Computed values

- Ge1 Ni1 Pt1 Si1 in Pm, P = 15 GPa: WC cell volume per atom 13.2 A^3/atom
- N3 Ta1 Ti1 W1 in Cm, +1% uniaxial strain parallel to [010]: CHGNet 0.3.0 (machine-learned potential) cell volume per atom 10.5 A^3/atom